Simulation summary

BaDy2Se4 (space group Pnma) / r²SCAN+rVV10 / hole eff. mass (a direction): 0.35 m_e / hole effective mass along c: 1.4 m_e / hole mass along the b-axis: 2.0 m_e
Ca2GaAl2 (space group C2/m) / r²SCAN / density of states at the Fermi level: 0.36 per eV per atom
Ho2Co7B3 (space group P6/mmm) / r²SCAN / occupation n_5d per Ho atom: 2.3 / centroid of the occupied Ho 5d PDOS (E_F = 0): -2.94 eV / occupation n_3d per Co atom: 7.8 / centroid of the occupied Co 3d PDOS (E_F = 0): -2.44 eV / occupation n_2p per B atom: 2.7 / centroid of the occupied B 2p PDOS (E_F = 0): -4.10 eV
orthorhombic Na2CuZnF8 (space group #65) / HSE06 / theoretical energy gap: 0.53 eV